Computed values

Within RPBE//rev-vdW-DF2, the reaction Rh(acac)(CO)2* + O* → Rh(CH3C(O)CHC(CH2)O)(CO)2* + OH* on Rh(211) (acac: acetylacetonate) (remark: this method puts whole depositions too far uphill) is found to have a reaction energy E_rxn, non-interacting separate adsorbates of -0.11 eV.

Within RPBE//r²SCAN+rVV10, the reaction RuO4 → Ru* + O* + O* + O* + O* (in which further bonds part too) on bare C54-TiSi2(001) (1.57 nm² cell) (remark: not checked against measurements; other bonds change too; the slab has a lower form) is found to have a reaction energy with the products still adsorbed and the surface annealed, referenced to the separated reactants of -9.65 eV.

Within rev-vdW-DF2, the reaction Al(CH3CH(CH2)CH3)3F* + IrF5* → Al(CH3CH(CH2)CH3)2F* + Ir(CH3CH(CH2)CH3)F5* on Al/Ir-terminated IrAl(110) (remark: this method puts whole depositions too far uphill; a bond is so stretched that an adsorbate may be little more than its pieces) is found to have a reaction energy E_rxn, non-interacting separate adsorbates of -0.77 eV.

The reaction In (adatom) + Ga (top layer) → In (top layer) + Ga (adatom) (an adatom's exchange into the top layer) on clean (110) surface of GaSb (surface supercell of 1.58 nm²) was studied in RPBE//r²SCAN+rVV10 (remark: not checked against measurements), where its reaction energy, E(products) − E(reactants) equals 0.33 eV.